* Tl$_{2}$Ge$_{2}$Te$_{3}$ (space group R-3m, No. 166): r2SCAN meta-GGA crystallographic density D$_{x}$ 6.91 g/cm³, E$_{hull}$ (compound itself excluded from the hull) 98 meV/atom, cohesive energy 2.81 eV atom⁻¹, DOS at the Fermi level 0.10 per eV per atom